Calculated properties

Task: estimate the r2SCAN+rVV10 result for InNaGeAs in R-3m, rhombohedral.
Answer: calculated band gap E_g 0.00 eV